First-principles data

1. ScBiSb₂Se₆, two-dimensional crystal: HSE06 (remark: doubtful) electron affinity 4.4 eV
2. monoclinic Cs₂HfCl₄Br₂ (110) surface in #12, 12.7 Å thick: revTPSS electron affinity 2.2 eV
3. MgO in P63mc, (11-20) surface, 4.9 Å film: LDA electron affinity 3.0 eV [measured: MgO (Fm-3m): electron affinity 1 eV]
4. rhombohedral PbCdSTe (112̄0) surface in #160, 6.3 Å thick: r2SCAN electron affinity 3.1 eV
5. Zn5S2SeTe2 in R3m, (11-20) surface, 8.1 Å film: HSE06 electron affinity 3.2 eV
6. tetragonal Cs₂YbCl₄ (100) surface in #139, 10.6 Å thick: r2SCAN electron affinity 0.9 eV
7. rhombohedral NaScS₂ (112̄0) surface in #166, 3.7 Å thick: r2SCAN electron affinity 2.9 eV
8. AlBiSe in P21/m, sheet, 1 layer: r2SCAN electron affinity 3.0 eV
9. Ba3GeO in Pnma, (001) surface, 11.2 Å film: r2SCAN+D3(BJ) electron affinity 1.6 eV
10. monoclinic Al₂S₃ (100) surface in #12, 7.4 Å thick: LDA electron affinity 4.9 eV
11. tetragonal K₂UO₄ (001) surface in #139, 13.2 Å thick: HSE06 electron affinity 0.8 eV
12. Pb3SnS3Se in R3m, (11-20) surface, 6.3 Å film: HSE06 (remark: doubtful: the cell's symmetry or starting geometry may have kept it from a lower structure) electron affinity 3.7 eV
13. rhombohedral Cd₄ZnSe₂Te₃ (112̄0) surface in #160, 8.8 Å thick: PBEsol electron affinity 4.0 eV
14. tetragonal Cd₄ZnSeTe₄ (100) surface in #119, 4.5 Å thick: optPBE-vdW electron affinity 3.8 eV
15. monoclinic Cd₃Zn₃S₄Se₂ (100) surface in #5, 6.0 Å thick: HSE12 electron affinity 3.4 eV
16. tetragonal ordered PbSe₀.₅Te₀.₅ (001) surface in #141, 9.4 Å thick: r2SCAN electron affinity 3.9 eV
17. trigonal RaSb₂O₆ (101̄1) surface in #162, 11.0 Å thick: LDA electron affinity 4.6 eV
18. tetragonal CsSrCl₃ (100) surface, 3.9 Å thick: PBEsol+D4+SOC electron affinity 2.1 eV
19. trigonal CaAg₂S₂ (112̄0) surface in #164, 4.1 Å thick: HSE06 electron affinity 3.1 eV
20. orthorhombic Ba₂MgAs₂ (100) surface in #36, 9.1 Å thick: HSE06 electron affinity 2.5 eV
21. monoclinic LiSnBr₃ (010) surface in #11, 4.3 Å thick: HISS electron affinity 2.6 eV
22. ZnSnSbBi, (112̄0) surface slab, thickness: approx. 9 Å, indexing: ordered cell, substitution: P for outermost Bi: BEEF-vdW electron affinity 4.6 eV
23. trigonal MgBeZnTe₃ (112̄0) surface in #156, 10.6 Å thick: r2SCAN electron affinity 3.2 eV
24. cotunnite-type MnF₂ (001) surface in #62, 10.3 Å thick: N12 (remark: not the ground state; doubtful: the cells may differ in a second way, such as a distortion that only some of them made, so their differences needn't come from the stated change) electron affinity 4.0 eV
25. orthorhombic BiF₂Cl (001) surface in #63, 3.6 Å thick: HSE06 electron affinity 4.5 eV
26. HfSn₄S₉Se, Se_S⁰ (site 3 of 9) in a sheet, 30-site supercell: HSE06 electron affinity 5.4 eV
27. tetragonal SnGe₄Si (100) surface in #119, H-terminated 6.1 Å slab: r2SCAN electron affinity 3.3 eV
28. tetragonal Li₄OBr₂ (100) surface in #139, 9.7 Å thick: rMS-RPBEl electron affinity 1.3 eV
29. tetragonal Sc₂InAlN₄ (110) surface in #99, 4.5 Å thick: HISS electron affinity 1.8 eV
30. orthorhombic NaO (110) surface in #64, 4.3 Å thick: PBEsol+D3 electron affinity 0.6 eV
31. orthorhombic Li₄CuNCl₂ (100) surface in #71, 7.2 Å thick: PBEsol electron affinity 2.9 eV
32. rhombohedral InAu₂SbBi₂ (112̄0) surface in #160, 4.7 Å thick: BLYP electron affinity 3.5 eV